First-principles data

Within r2SCAN+rVV10//rev-vdW-DF2, additional H adatom on Ru(10-15) already carrying 8.9 H atoms/nm² (1.69 nm² cell) (remark: the same calculation in rev-vdW-DF2 missed its lab check on clean surfaces; the clean surface's cell may differ in width) is found to have a change in adsorption energy relative to the clean surface (positive = weaker binding) of 0.19 eV.